SevenNet-l3i5 (machine-learned potential) run on monoclinic Al2LuScO6 [#14] (remark: without LO-TO splitting) finished: highest optical phonon frequency at Γ = 799 cm⁻¹
SevenNet-0 (machine-learned potential) run on tetragonal NiIrRuSi6 [#107] (remark: without LO-TO splitting) finished: highest optical phonon frequency at Γ = 333 cm⁻¹